{"compound": "aqueous [VO(C2H6O7P2)(H2O)3]", "system": "octahedral, doublet, ligand bound by 2 phosphoryl O, protonated at alcohol O and phosphoryl O ×2; ligand, in any protonation state: 1-hydroxyethane-1,1-diphosphonate", "method": "B3LYP-D4/C-PCM with 12 explicit outer waters", "mean vanadium–phosphoryl oxygen bond length [Å]": 1.958, "average vanadium–oxo bond length [Å]": 1.597, "mean bond length ⟨V–Ow⟩ [Å]": 2.164, "number of hydrogen bonds accepted from the solute by outer-shell water molecules": 8, "total number of HBs accepted from the outer solvating waters": 7}